Compound  Space group  Method  Mean nearest-neighbour (NN) distance of indium for a coordination number of 6 [Å]
monoclinic In2N5Sc3  C2/m  DFT (PBE)  2.335